We ran HSE06 on r2SCAN geometries on a Zn atom (neighbours O at 1.91, 1.91 and 1.95 Å; nearest metal Zn at 2.82 Å; 2.28 Å from the defect) at an O vacancy (charge +2; the missing O was bonded to 1 Ga and 2 Zn; nearest metals Zn at 2.3 Å, Zn at 2.6 Å, Zn at 2.7 Å, Zn at 2.7 Å and Ga at 3.1 Å) in amorphous Ga-Zn-O with Ga:Zn = 1:5 (remark: such values missed their lab check; a learned potential made the glass; includes a lasting rearrangement of the glass) and found that its ⁶⁷Zn NMR quadrupolar coupling parameter C_Q is 50.4 MHz and its asymmetry parameter η of the electric field gradient tensor is 0.16.
We ran ωB97X-D3(BJ) on the gas-phase reaction Si(CH3)3(N(CH3)2) + SiH3OH → Si(CH3)3(OSiH3) + HN(CH3)2 (second reactant: a molecular model of a lone silanol, in its smallest model; surface modeled: silica) and found that its first reactant's reacting Si–N bond length is 1.74 Å, its MBO of the reacting Si–N bond in reactant 1 is 1.07, its Si Hirshfeld charge (first reactant) is 0.41 e, its bond distance d(H–O) (reactant 2, reacting bond) is 0.96 Å and its H-O Mayer BO (reacting bond, reactant 2) is 0.94.
When the aqueous [VF₃(OH)(H₂O)₂] complex (spin-1/2, in a distorted octahedral environment) is calculated with ωB97M-V/SMD//B3LYP-D4 with no outer waters, the HOMO eigenvalue is -10.514 eV, the orbital energy of the possibly diffuse LUMO is -1.017 eV, the solvation energy from a continuum solvent model is -128.1 kJ mol⁻¹ and the net dipole moment is 12.41 D.
We ran BEEF-vdW on rescaled rev-vdW-DF2 geometries on Zn in place of one Co atom in the top plane of the ferromagnetic Co(0001) surface (remark: the same calculation in rev-vdW-DF2 missed its lab check on pure metals) and found that its substitution energy ΔE_sub (Zn source: solid Zn, Co sink: bulk ferromagnetic Co) is -0.50 eV and its ΔE_seg (this site minus the equivalent site at 4.0 Å depth) is -0.71 eV.
We ran r2SCAN on an interstitial H atom at the coincidence interface formed by the Al₃Sc(111) and Ti(0001) surfaces (one solute atom per 0.87 nm², with Ti strained -1.6% and -1.6% to fit a 1:4 surface-cell match at 0° rotation) (remark: not checked against measurements; an idealized interface, with no sites tried inside the Ti; the conductor would break within itself first) and found that its E_seg^FS, interstitial solute from bulk Al₃Sc to the Al₃Sc fracture surface (negative = bound) is -1.23 eV.
We ran rev-vdW-DF2 on the surface reaction CH₃NHCHC_ads → CH₂NHCHC_ads + H_ads on single-crystal Ni(111) and found that its breaking C-H bond distance at the TS is 1.58 Å, its imaginary frequency of the transition state (magnitude, rigid slab) is 929 cm-1, its net Bader charge on the adsorbate in the activated complex is -0.39 e and its zero-point energy correction to the forward activation energy is -0.19 eV.
When one HCl molecule in amorphous organosilicate dielectric (SiCOH) averaging 0.33 methyl groups per silicon atom (simulated as Si₃₀C₁₀O₅₅H₃₀) (lowest-energy interstitial site of one cell, centre 2.58 Å from the nearest pristine host atom, shortest contact with the host H···O 1.78 Å) is calculated with rev-vdW-DF2 on r2SCAN+rVV10 geometries (remark: not checked against measurements; the glass is a bond-switching model), the dissolution energy (referenced to the free gas, negative if favorable) is -0.42 eV.
When the transition state of the gas-phase reaction Al(CH3CH(CH3)O)(CH3)2 + HOSiH2OSiH2OH → Al(OSiH2OSiH2OH)(CH3CH(CH3)O)(CH3) + CH4 (singlet path, step 2 of 2; path: direct proton transfer from the second OH; second reactant: a molecular model of a pair of neighbouring silanols; surface modeled: silica) is calculated with ωB97X-D3(BJ), the r_Al–O (bond formed during the reaction) is 1.90 Å, the Mayer bond order of the Al–O bond formed in the reaction is 0.62, the r_H–C (bond formed during the reaction) is 1.10 Å, the Mayer bond order of the H–C bond formed in the reaction is 0.99, the r_H–O (bond formed during the reaction) is 1.23 Å and the Mayer bond order of the H–O bond formed in the reaction is 0.44.
When the aqueous [Mo(OH)₃(H₂O)₃] complex (geometry: octahedral, multiplicity: 4) is calculated with B3LYP-D4/C-PCM with no outer waters, the length of the Mo–O(H) bond is 2.047 Å and the Mo–O_w bond distance is 2.261 Å.
When a P atom occupying a Si lattice site (P_Si) in alpha-quartz silica (P3₂21, #154) (under the most favourable growth conditions for the dopant, Δμ_P = 0 eV and Δμ_Si = -2.63 eV relative to the elemental phases) is calculated with r2SCAN with HSE06 band edges (remark: not checked against measurements), the energy of formation for net charge +1 with the electron chemical potential at the VBM is -3.66 eV, the energy of formation for net charge 0 with the electron chemical potential at the VBM is 2.69 eV, the energy of formation for net charge -1 with the electron chemical potential at the VBM is 8.18 eV and the defect formation energy with E_F halfway between the VBM and CBM is 0.24 eV.
We ran r2SCAN-D4//ωB97X-D3(BJ) on the product complex (PC) for the abstraction TiBr₄(g) + SiCl₃(g) → TiBr₃(g) + SiBrCl₃(g) (2S+1 = 2) (remark: not checked against measurements) and found that its enthalpy relative to the separated reactants at 298 K is -55.8 kJ mol⁻¹.
We ran r2SCAN on an O atom (bonded to 2 Ga and 1 Zn; to 2 Ga and 2 Zn without the defect; 2.90 Å from the defect) at interstitial H (charge +1; as a hydroxyl; nearest metals Ga at 2.2 Å, Ga at 2.3 Å, Ga at 2.6 Å, Ga at 2.8 Å and Ga at 3.4 Å) in amorphous Ga-Zn-O with Ga:Zn = 2:1 (remark: not checked against measurements; a learned potential made the glass; without the cell's charged background, about 0.2 eV higher per unit of positive charge; with the core hole its sign may differ) and found that its initial-state O 1s binding energy relative to the average for oxygen in the defect-free film is 0.24 eV and its initial-state ΔBE(O 1s) vs. the same atom without the defect is 0.13 eV.
We ran r2SCAN ΔSCF on r2SCAN+rVV10 geometries on an S atom (bonded to 3 Ir of the surface) of reacted H2S (split into S (on Ir) and 2 × H (on Ir)) on uncovered (111) face of iridium (surface coverage 0.98 nm⁻²) (remark: other products may be lower) and found that its sulfur 2p3/2 electron binding energy below the Fermi level after calibration against a single experimental peak is 162.09 eV.
We ran r2SCAN on Mn migration by the interstitial mechanism in rutile GeO2 (P42/mnm) (path: the lowest for long-range travel along one line, charge +3) (remark: the supercell may bias an open shell's anisotropy; not checked against measurements) and found that its migration energy E_m at ΔV/V_0 = -1.5% (hydrostatic) is 0.685 eV, its migration energy E_m at ΔV/V_0 = +1.5% (hydrostatic) is 0.629 eV, its migration energy at -2% biaxial strain in the (001) plane is 0.789 eV, its migration energy at +2% biaxial strain in the (001) plane is 0.549 eV, its minimum hopping barrier among orientations at ε = -1% under uniaxial stress σ ∥ [100] is 0.751 eV and its minimum hopping barrier among orientations at ε = +1% under uniaxial stress σ ∥ [100] is 0.715 eV.
We ran PBE0-D3(BJ)/SMD//B3LYP-D4 with no outer waters and a literature proton hydration energy on the aqueous half-reaction [Cu(C6H5O7)(H2O)3]⁻ + e⁻ ⇌ [Cu(C6H5O7)(H2O)]²⁻ + 2 H2O (ligand, in any protonation state: citrate) (remark: the same calculation in ωB97M-V/SMD missed its lab check; the method's mean absolute error on like measurements is 0.38 V) and found that its standard electrode potential vs SHE is -0.12 V.
When a Pt interstitial (Ptᵢ) in β-silicon nitride (P6₃/m, #176) (charge -1, spin 1/2, about C3h symmetry, nucleus: N with 3 Si at 1.72 to 1.76 Å, 2.93 Å from the atom with the most spin, mean of 6 alike) is calculated with r2SCAN on HSE06 geometries (remark: this charge is never the stable one), the ¹⁴N quadrupole coupling constant e²qQ/h is -2.26 MHz and the atomic spin population (Voronoi partitioning) is 0.035 electrons.